Simulation summary

Sr<sub>3</sub>Ni<sub>2</sub>H<sub>9</sub> (No. 164); DFT (r2SCAN); mass loss as H<sub>2</sub> in the first decomposition step: 0.09 %